Crystal, Symmetry, Method, Result
NbOsCsO6, "Imma, #74", r²SCAN, "sizes of spin moments (with spin-orbit coupling, Os) 0.78 μB; net spin moment (with spin-orbit coupling) 1.87 μB per formula unit"
C10H16Cl6, "C2/c, #15", r²SCAN+rVV10, "electrons per atom (filled shells, C 2p) 3.1; electrons per atom (filled shells, H 1s) 0.7; band centre from the valence band top (filled shells, H 1s) -4.24 eV; electrons per atom (filled shells, Cl 3p) 5.2; band centre from the valence band top (filled shells, Cl 3p) -1.48 eV"
In2ScLa2, "C2/m, #12", r²SCAN, formation energy -0.52 eV/atom
Ta10LaBa4O30, "Imm2, #44", r²SCAN, field gradient Vzz (La) 14.8 ×10²¹ V/m²; field gradient's asymmetry (La) 0.10; quadrupole coupling size (La) 73.8 MHz; highest NQR line (La) 15.8 MHz
IrRh5Cr6, "Immm, #71", r²SCAN, states at Fermi level with spin-orbit coupling 1.07 per eV per atom; cohesive energy with spin-orbit coupling 4.63 eV/atom
Sr2ScReO6, P21/c, HSE, calculated band gap 1.32 eV
Al4Au2Y3, "C2/m, #12", r²SCAN, resistivity times mean free path along worst axis 38.7 ×10⁻¹⁶ Ω m²
GaNbTa6, "Pm-3, #200", r²SCAN, unscreened plasma energy of free electrons 3.25 eV; lowest plasmon 20.92 eV; plasmonic quality −ε1/ε2 at 633 nm 0.24; sunlight absorbed by an opaque piece 34 %; daylight through a 10 nm film 18 %; mean interband ε2 from 800 to 2500 nm 73
SnPuRa2O6, "Fm-3m, #225", r²SCAN+U, energy above hull 0.0 meV/atom; density 9.43 g/cm³
Au4AgCu5, "P4/mmm, #123", r²SCAN, states at the Fermi level per eV per atom of its element (Cu 3d) 0.091; states at the Fermi level per eV per atom of its element (Ag 4d) 0.046; states at the Fermi level per eV per atom of its element (Au 5d) 0.096
OsCl3F, Pmma, r²SCAN+rVV10, energy above hull 8 meV/atom; cohesive energy 3.67 eV/atom; density 5.12 g/cm³; formation energy with spin-orbit coupling -0.984 eV/atom
GaZn3Cu, "Cmcm, #63", r²SCAN, interband ε2 (3 eV) 16; interband ε2 (5 eV) 3.7
HfRb2Si2O7, "P21/m, #11", r²SCAN, electron mass (along [101]) 0.51 m_e; electron mass (along b) 0.51 m_e; electron mass (at 13° from [10−1]) 0.64 m_e
Fe2Tl2Br7, "Cm, #8", r²SCAN+U+rVV10 shifted to the HSE06 gap, refractive index at 589 nm (nearly perpendicular to the bc plane) 2.07; refractive index at 589 nm (at 6° from c) 2.08; refractive index at 589 nm (along b) 2.09
RhRu3Sc4, "I4/mmm, #139", r²SCAN, resistivity times mean free path along worst axis 9.21 ×10⁻¹⁶ Ω m²
CrN, Immm, r²SCAN, distance to the next valence band of its spin 0.00 eV